Calculated properties

compound; space group; case; functional; thermoelectric power at 900 K and a carrier density of 1e+18 cm⁻³ [μV/K]; thermoelectric power at 900 K and a carrier density of 1e+19 cm⁻³ [μV/K]; thermoelectric power at 900 K and a carrier density of 1e+20 cm⁻³ [μV/K]; thermoelectric power at 900 K and a carrier density of 1e+21 cm⁻³ [μV/K]
thallium aluminum molybdenum oxide TlAlMo2O8; P-3m1, No. 164; holes in the valence band; r2SCAN with spin–orbit coupling; 867; 669; 471; 276